crystal  symmetry  system  method  remark  result
Si3Ge2Sn  No. 44  -  LDA  doubtful: the gap is so narrow that the bands may be inverted  hole mass (harmonic mean over directions) 0.115 m_e
PtGe4(101) slab  No. 125  thickness t = 7.6 Å  PBEsol  -  work function 4.40 eV